Computed values

According to optB88-vdW//rev-vdW-DF2, CH$_{3}$CH$_{2}$CH$_{2}$(ads) → CH$_{3}$CH$_{2}$CH(ads) + H(ads) on the Ru(0001) surface (remark: not checked against measurements) has a reaction energy with each species adsorbed separately of -0.45 eV.

According to optB88-vdW//rev-vdW-DF2, the reaction MoF4* → MoF3* + F* on Mo(110) (remark: this method puts whole depositions too far uphill) has a reaction energy with each species adsorbed separately of -0.10 eV.